DFT results

formula & space group & case & theory & remark & result & measured \\
\hline
RhTe6Cl3 & R-3c & gap: HSE06, wavelength: 589, thickness: 500 & r²SCAN+rVV10 with independent particles and HSE06's gap & - & electronic permittivity by independent particles 10.57 & - \\
monoclinic Na$_2$Mn(SO$_4$)F$_2$ & No. 15 & element: Na, temperature: 600, vacancies: 2 & PET-OMat, by classical dynamics & - & log10 of Na's ionic conductivity (or its upper limit) at 600 K with 2% of its sites empty, in dynamics under a universal potential -0.77 S/cm; activation energy of Na's diffusion with 2% of its sites empty, in dynamics under a universal potential 0.24 eV & - \\
rhombohedral GdPd$_3$Te$_6$ & No. 148 & - & r²SCAN+rVV10 & - & density 7.47 g/cm³; energy above competing phases 165 meV/atom; cohesive energy 3.78 eV/atom; states at Fermi level 0.58 per eV per atom & - \\
lizardite-type Co$_3$Si$_2$O$_5$(OH)$_4$ & No. 157 & - & r²SCAN+U+rVV10 & - & density 3.55 g/cm³; energy above competing phases -7 meV/atom & - \\
monoclinic FeSbO$_4$ (iron antimonate) & No. 14 & - & r²SCAN+U & - & largest atomic moment 4.03 μB; magnetisation 0.00 T; lead of parallel spins over the best other order -80.3 meV per magnetic atom & - \\
BiVO4 & R3 & - & DFT (PBE) & - & density 2.18 g/cm³; energy above competing phases 148 meV/atom; cohesive energy 5.23 eV/atom & BiVO4 (pucherite, Pbcn): density 6.57 g/cm³ \\
orthorhombic TaRe$_2$B$_6$ & No. 63 & - & DFT (PBE) & - & net moment 0.00 μB per atom & - \\
monoclinic RbNi$_3$O$_6$ & No. 12 & - & r²SCAN+rVV10 & the magnetic order is undecided & largest atomic moment 0.80 μB; magnetisation 0.00 T; lead of parallel spins over the best other order -1 meV per magnetic atom & - \\
trigonal Rb$_2$LiFeF$_6$ & No. 164 & - & r²SCAN+U & - & density 3.78 g/cm³; energy above competing phases 37 meV/atom & - \\
KSbSe2 & P2/c & - & DFT (PBE) & - & net moment 0.00 μB per atom & - \\
Mg(OH)2 & Pmn21 & - & r²SCAN+rVV10 & - & net moment 0.00 μB per atom & - \\
monoclinic Ca$_2$ZrBr$_6$ & No. 11 & - & r²SCAN+rVV10 & - & volume 29.9 Å³ per atom & - \\
monoclinic ScTiSi$_2$ & No. 11 & - & r2SCAN meta-GGA & - & energy of formation -0.78 eV per atom & - \\
rhombohedral Ni$_7$Cu$_2$Al$_5$ & No. 166 & - & DFT (PBE) & - & bulk modulus 162 GPa & - \\
monoclinic Cu$_3$Mn$_2$In$_3$Te$_8$ & No. 5 & - & r2SCAN meta-GGA & - & largest atomic moment 4.35 μB; magnetisation 0.00 T; lead of parallel spins over the best other order -11 meV per magnetic atom & - \\
BeZr6Cl12 & R-3 & - & r²SCAN+rVV10 & - & density 3.70 g/cm³; energy above competing phases -14 meV/atom; cohesive energy 4.88 eV/atom & - \\